First-principles data

According to r2SCAN ΔSCF on r2SCAN+rVV10 geometries, a Hf atom (bonded to 4 Cl, and to 2 O of the surface) of intact adsorbed HfCl4 on hydroxyl-terminated hexagonal La2O3(0001) with a surface OH density of 10.0 nm⁻² (adsorbed at an areal density of 0.83/nm²) (remark: not checked against measurements; one of several forms of this termination; the surface is metastable, as it has a lower form; a bond of the surface opens; less sure for a transition metal in a compound) has an initial-state contribution to the Hf 4f7/2 core-level shift relative to Hf bonded to 4 Cl in gas-phase HfCl4 of -2.77 eV.
According to r2SCAN ΔSCF on r2SCAN+rVV10 geometries, a surface Hf atom (bonded to 3 O and 4 F, and to F of the adsorbate; 2.2 Å below the adsorbate-free surface's top heavy atom) beside intact adsorbed hexafluorobutadiene on fluorinated monoclinic HfO2(-111) surface (18.3 F/nm²) (adsorbed at an areal density of 0.76/nm²) (remark: its lab check passed, but had no case like this; the surface is metastable, as it has a lower form; less sure for a transition metal in a compound) has an initial-state term of ΔEB(Hf 4f7/2) relative to the substrate line of 0.77 eV.